Calculated properties

* Ca2NpO4 [Pbam]: r2SCAN shifted to the HSE06 gap onset of direct absorption at 1 per μm 3.77 eV, computed onset above band gap 0.22 eV, onset of direct absorption at 10 per μm 4.61 eV, direct absorption at 589 nm 0.00 per μm, efficiency of an ideal solar cell 0.5 μm thick by direct absorption 0.4 %
* Na3AcPu2S6 [C2/m]: HSE06 computed least direct gap 2.80 eV
* monoclinic HfTa₄W [C2/m, #12]: r2SCAN absorption of a small sphere in water (400 to 700 nm) 16 μm²/μm³, absorption of a small sphere in water (700 to 1350 nm) 4.6 μm²/μm³
* tetragonal TiFeCo₂ [P4/mmm, #123]: r2SCAN states at the Fermi level per eV per atom of its element (Ti 3d) 0.59, states at the Fermi level per eV per atom of its element (Fe 3d) 0.19, states at the Fermi level per eV per atom of its element (Co 3d) 0.13
* tetragonal NiRhAl₂ [P4/mmm, #123]: r2SCAN permittivity at 633 nm (ε1) -2.1, permittivity at 633 nm (ε2) 11
* tetragonal Mg₂ZrPt₅ [I4/mmm, #139]: r2SCAN volume 16 Å³ per atom
* hexagonal RbU(SO₄)₂ [P6₃/mmc, #194]: r2SCAN+U sizes of spin moments (with spin-orbit coupling, U) 2.51 μB, net spin moment (with spin-orbit coupling) 2.90 μB per formula unit
* orthorhombic Sr₂NiZnGa₂ [Ibam, #72]: r2SCAN unscreened plasma energy of free electrons 3.11 eV, least unscreened plasma energy over polarisations 2.15 eV, lowest plasmon 11.41 eV, plasmonic quality −ε1/ε2 at 633 nm 0.40, sunlight absorbed by an opaque piece 42 %, daylight through a 10 nm film 35 %